Computed values

According to r2SCAN+rVV10, the reaction toluidine → C7H8N* + H* (by N-H scission, with the H going to the surface's N; toluidine = p-toluidine) on bare TiN(100) (1.16 nm² cell) has a Bader net atomic charge of the reacting Ti at the saddle point of 1.88 e and a Bader net atomic charge of the reacting H at the saddle point of 0.48 e.